* SiO₂(101) (α-cristobalite), 4.9 nm⁻² single silanols + 2.5 nm⁻² added HF, one impact of a neutral 50 eV Ar atom, perpendicular impact, aimed 1.30 Å laterally from an O atom 1.1 Å beneath the top and 0.26 Å from a Si atom 2.1 Å beneath the top, 0 K slab, at the instant of greatest force on the projectile: r²SCAN molecular dynamics (remark: one trajectory, not a mean) force acting on the projectile 69.9 eV/Å, projectile–nearest Si distance 1.42 Å, signed depth of the projectile from the uppermost host atom (positive downward) 0.93 Å, E_k(projectile) 10.23 eV